Simulation summary

decomposition of adsorbed MoO2Cl2 to adsorbed MoO2Cl and adsorbed Cl on silicon-terminated tetragonal MoSi2(112) with 16.9 extra silicon atoms preadsorbed per square nanometer, simulation cell of 1.24 nm² in the surface plane | rev-vdW-DF2 (remark: this method missed its lab check on clean surfaces' barriers; the layer has a lower arrangement that the search missed; the surface itself rearranges; counts from the reactant's rearranged layer) | energy of the transition state relative to the gas-phase reactant: -1.97 eV | energy of the transition state less that on the clean surface, both relative to the gas: 0.80 eV
splitting of chemisorbed Si3H8 into adsorbed SiH3SiH2SiH2 and a hydrogen adatom on Si-terminated WSi2(112) with the tetragonal structure | RPBE//rev-vdW-DF2 | energy of the transition state relative to the gas-phase reactant: 0.70 eV
reaction MoH2Cp2* → MoH2(cyclo[CCHCHCHCH])(Cp)* + H* on Mo(110) precovered with 1.1 (Cp) per nm², simulation cell of 1.75 nm² in the surface plane | rev-vdW-DF2 (remark: this method missed its lab check on clean surfaces' barriers) | energy of the transition state relative to the gas-phase reactant: -3.36 eV
breakdown of Si3H8 already adsorbed on Co/Si-terminated CoSi2(110) into SiH3SiH2* and SiH3* | r²SCAN+rVV10//rev-vdW-DF2 (remark: the same calculation in rev-vdW-DF2 missed its lab check; a lower path, on which other bonds change too, may exist; it probably has a faster way to split; only an estimate, as no saddle converged; a reactant or product has no intact minimum) | energy of the transition state relative to the gas-phase reactant: -0.35 eV
IrF6* → IrF5* + F* on Ir(111) precovered with 7.8 Si/nm², simulation cell of 1.03 nm² in the surface plane | RPBE//rev-vdW-DF2 (remark: the surface itself rearranges; further bonds break past the saddle) | energy of the transition state relative to the gas-phase reactant: -3.51 eV
the reaction CH2CCH2* → CH2C* + CH2* on Cu(111) | RPBE//rev-vdW-DF2 | energy of the transition state relative to the gas-phase reactant: 1.67 eV
reaction Ni(acac)2* → Ni(CH3C(O)CC(CH3)O)(acac)* + H* on Al/Ni-terminated NiAl(110) precovered with 21.9 Ni per nm², 1.64 nm² cell, acac: acetylacetonate | optB88-vdW//rev-vdW-DF2 (remark: the same calculation in rev-vdW-DF2 missed its lab check on clean surfaces' barriers; the surface itself rearranges; the program warned about an electronic state) | energy of the transition state relative to the gas-phase reactant: -1.82 eV
reaction Ru(EtCp)(dmpd)* → Ru(CH3C(CH)CHC(CH2)CH3)(EtCp)* + H* on Ru(0001) precovered with 5.0 H per nm², 1.59 nm² cell, dmpd: 2,4-dimethylpentadienyl | rev-vdW-DF2 (remark: this method missed its lab check on clean surfaces' barriers; the search may have missed a lower arrangement of the layer; any barrier to entering the layer is left out) | energy of the transition state relative to the gas-phase reactant: -0.99 eV
bond scission in Al(CH3)2Cl* to give Al(CH3)Cl* and CH3* on Al-terminated θ-CuAl2(001) with a pre-existing acac adlayer of 2.2 ligands per nm², 1.83 nm² cell, acac: acetylacetonate | optB88-vdW//rev-vdW-DF2 (remark: the same calculation in rev-vdW-DF2 missed its lab check on clean surfaces' barriers; the layer has a lower arrangement that the search missed; the surface itself rearranges; any barrier to entering the layer is left out) | energy of the transition state relative to the gas-phase reactant: -0.87 eV
the reaction O2* → 2 O* on Rh(111) precovered with 1.3 acac per nm², 1.57 nm² cell, acac: acetylacetonate | rev-vdW-DF2 (remark: this method missed its lab check on clean surfaces' barriers; any barrier to entering the layer is left out) | energy of the transition state relative to the gas-phase reactant: -1.73 eV
reaction Ni(CH2CHCH2)(Cp)* → Ni(Cp)* + CH2CHCH2* on Ni(111) | RPBE//rev-vdW-DF2 (remark: the path may rise further; only an estimate, as no saddle converged) | energy of the transition state relative to the gas-phase reactant: 1.09 eV
dissociation of adsorbed C2H4 into 2 adsorbed CH2 on the Al-terminated Al3Ti(110) surface | RPBE//rev-vdW-DF2 | energy of the transition state relative to the gas-phase reactant: 1.34 eV
the reaction Al(Me-amd)I2* → Al(Me-amd)I* + I* on Al/Co-terminated CoAl(110), Me-amd: N,N'-dimethylacetamidinate | r²SCAN+rVV10//rev-vdW-DF2 (remark: the same calculation in rev-vdW-DF2 missed its lab check; the slab's lower magnetic state isn't used) | energy of the transition state relative to the gas-phase reactant: -3.64 eV
the reaction SiF3I* → SiF3* + I* on Si-terminated NiSi2(111) | RPBE//rev-vdW-DF2 | energy of the transition state relative to the gas-phase reactant: 0.77 eV
reaction HCl* → Cl* + H* on Si-terminated ZrSi2(021) (axes c < a < b) | RPBE//rev-vdW-DF2 (remark: the saddle is mainly another motion than the bond's breaking; the top lies below the separated reactants or products) | energy of the transition state relative to the gas-phase reactant: 0.15 eV
splitting of SiCl3CH3* into CH3* and SiCl3* on the NbSi2(10-12) surface with silicon as the outermost layer | RPBE//rev-vdW-DF2 (remark: a lower path, on which other bonds change too, may exist; only an estimate, as no saddle converged) | energy of the transition state relative to the gas-phase reactant: 2.20 eV
the reaction SiCl3F* → SiCl2F* + Cl* on Ni-terminated δ-Ni2Si(100) (axes b < a < c) | RPBE//rev-vdW-DF2 | energy of the transition state relative to the gas-phase reactant: 0.55 eV
dissociation of adsorbed SiHI3 into adsorbed SiI3 and an adsorbed H atom on Si-terminated IrSi(011) (axes b < a < c) | optB88-vdW//rev-vdW-DF2 (remark: the same calculation in rev-vdW-DF2 missed its lab check; the path may rise further; it probably has a faster way to split; only an estimate, as no saddle converged; a reactant or product has no intact minimum; further bonds break past the saddle) | energy of the transition state relative to the gas-phase reactant: -0.97 eV
detachment of acac from SiH3 in SiH3OC(CH3)(CHC(CH3)(O))* on Co(0001), with both fragments remaining adsorbed, acac: acetylacetonate | RPBE//rev-vdW-DF2 (remark: the path may rise further; it probably has a faster way to split; only an estimate, as no saddle converged; further bonds break past the saddle; the top lies below the separated reactants or products) | energy of the transition state relative to the gas-phase reactant: 0.14 eV
reaction Ru(chd)(CO)3* → Ru(cyclo[CH2CHCHCHCHCH])(CO)3* + H* on Ru/Si-terminated CsCl-type RuSi(110), chd: 1,3-cyclohexadiene | RPBE//rev-vdW-DF2 (remark: the barrier may be too low, as DFT didn't follow the whole path) | energy of the transition state relative to the gas-phase reactant: 1.37 eV
dissociation of SiCl3OC(CH3)(CHC(CH3)(O))* into acac* and SiCl3* on Si-terminated PtSi(011) (b < a < c setting), acac: acetylacetonate | r²SCAN+rVV10//rev-vdW-DF2 (remark: the same calculation in rev-vdW-DF2 missed its lab check; only an estimate, as no saddle converged) | energy of the transition state relative to the gas-phase reactant: -1.55 eV